Calculated properties

1. CuGaSi [P4/nmm, tetragonal]: revPBE (remark: doubtful) density of electronic states g(E) within roughly 0.4 eV on either side of the Fermi level 0.280 states/eV per atom
2. TaReAl₁₀ [P312, trigonal]: PBEsol density of electronic states g(E) within roughly 0.4 eV on either side of the Fermi level 0.207 states/eV per atom